DFT results

## LuNbO4 (space group Cmmm)
PW91 results
hole effective mass m$_{h}$* harmonically averaged over directions: 3.442 m_0

## Cr$_{2}$CuK$_{3}$O$_{8}$ (space group P$\bar{3}$m1)
DFT-r2SCAN results
remark: doubtful
hole effective mass m$_{h}$* harmonically averaged over directions: 5.592 m_0

## ordered Sn$_{0.25}$Si$_{0.75}$O$_{2}$ (space group C2/m), external pressure of 6 GPa
WC results
hole effective mass m$_{h}$* harmonically averaged over directions: 1.317 m_0

## 24R-SiC (space group R3m), (0001) plane strained biaxially by -1.5%, remaining dimensions unchanged
DFT-PBEsol results
hole effective mass m$_{h}$* harmonically averaged over directions: 0.725 m_0
E(ε) − E(0): 9.229 meV/atom
average in-plane normal stress (+ tensile, − compressive): -9.740 GPa
lab value: unstrained SiC (phase not stated): hole mass = 1 m_e